We ran r²SCAN+rVV10 on the reaction AcOH → C2H3O2* + H* (by C-H scission; AcOH = acetic acid) on clean (110) surface of tungsten (A = 1.13 nm² per cell) and found that its C–H separation at the saddle point for the bond that breaks is 1.51 angstrom and its lower bound on ν$_{imag}$ of the transition state is 1034 cm^-1.